Computed values

rutile vanadium dioxide
functional: PW91
DOS within ~0.2 eV of EF: 0.801 states/eV per atom

Ca4Bi2O in I4/mmm
functional: PBEsol
average electron effective mass: 0.20 m_e